Computed values

At the HSE06 level, the (110) surface of Rh2Sn (Pnma) (5.0 Å film) shows a density of states within about 0.2 eV of the Fermi level of 0.697 states/eV per atom. At the PBEsol level, GdP (Fm-3m) shows a density of states within about 0.2 eV of the Fermi level of 0.112 states/eV per atom, a spin polarisation near the Fermi level of 37.63 % and a largest spin moment on one atom of 6.799 μB. According to LDA, the (010) monoclinic Ir7Rh3 surface (C2/m, no. 12) (3.8 Å slab) has a density of states within about 0.2 eV of the Fermi level of 2.024 states/eV per atom. According to r²SCAN, the (100) orthorhombic W7Ag surface (Cmmm, no. 65) (4.7 Å slab) has a density of states within about 0.2 eV of the Fermi level of 0.689 states/eV per atom. At the HSE03 level, the (110) cubic Au2Al surface (Fm-3m, no. 225) (17.0 Å slab) shows a density of states within about 0.2 eV of the Fermi level of 0.303 states/eV per atom. According to HISS, the (110) surface of CrRu2Zn (P4/mmm) (4.1 Å film) has a density of states within about 0.2 eV of the Fermi level of 0.304 states/eV per atom. According to optB88-vdW, the (10-10) hexagonal Y2Rh3Si surface (P6_3/mmc, no. 194) (4.7 Å slab) has a density of states within about 0.2 eV of the Fermi level of 0.935 states/eV per atom. At the PBEsol level, a thin (001)-oriented layer of Fe2AgS3 (~11 Å thick, outermost S replaced by Se) (remark: doubtful) shows a density of states within about 0.2 eV of the Fermi level of 0.704 states/eV per atom, a spin polarisation near the Fermi level of -0.35 % and a largest spin moment on one atom of 2.276 μB. According to BEEF-vdW, tetragonal TiNb4Mo5 (P4/mmm, no. 123) has a density of states within about 0.2 eV of the Fermi level of 0.859 states/eV per atom. According to r²SCAN, the (001) tetragonal NbMo2 surface (I4/mmm, no. 139) (19.1 Å slab) has a density of states within about 0.2 eV of the Fermi level of 1.008 states/eV per atom. According to r²SCAN, a thin (001)-oriented layer of ScHfNi (slab thickness of about 8 Å, indexed in the ordered cell, Sc atoms nearest the surface replaced with Ti) has a density of states within about 0.2 eV of the Fermi level of 0.921 states/eV per atom, a spin polarisation near the Fermi level of 18.76 % and a largest spin moment on one atom of 0.862 μB. At the PBEsol level, the (001) orthorhombic Ca3In3Sn2 surface (Cmcm, no. 63) (16.3 Å slab) shows a density of states within about 0.2 eV of the Fermi level of 0.518 states/eV per atom. According to BLYP, the (100) monoclinic Pd2Zn3Al2 surface (C2/m, no. 12) (8.7 Å slab) has a density of states within about 0.2 eV of the Fermi level of 0.362 states/eV per atom. At the LDA level, a thin (11-20)-oriented layer of ScAuIn (thickness ≈ 9 Å) shows a density of states within about 0.2 eV of the Fermi level of 1.070 states/eV per atom. At the HSE06 level, tetragonal Pt4Ni3Ga (I4/mmm, no. 139) shows a density of states within about 0.2 eV of the Fermi level of 0.290 states/eV per atom, a spin polarisation near the Fermi level of -30.56 % and a largest spin moment on one atom of 1.286 μB. At the rev-vdW-DF2 level, a two-dimensional structure of trigonal Pt2PdSe6 (P-31m, no. 162) (2 ML) shows a density of states within about 0.2 eV of the Fermi level of 0.375 states/eV per atom.